Simulation summary

harmonic transition-state theory on rev-vdW-DF2 run on the reaction AlHI2* → AlHI* + I* on Mo(110) (remark: this method missed its lab check on barriers; an adsorbate has partly split) finished: common logarithm of the rate constant of the back reaction in s⁻¹ per site, at 300 °C and unit coverages = 9.0
harmonic transition-state theory on RPBE//rev-vdW-DF2 run on the reaction O2* → 2 O* on Ru(0001) precovered with 2.0 tmm per nm², 1.02 nm² cell, tmm: trimethylenemethane (remark: no saddle, as the path falls straight to the products) finished: common logarithm of the rate constant of the back reaction in s⁻¹ per site, at 300 °C and unit coverages = -15.6
harmonic transition-state theory on RPBE//rev-vdW-DF2 run on the reaction SiH2Br2* → SiH2Br* + Br* on Si-terminated tetragonal MoSi2(112) finished: common logarithm of the rate constant of the back reaction in s⁻¹ per site, at 300 °C and unit coverages = -1.6, log10 of the reaction probability per incident gas molecule at 300 °C = -8.7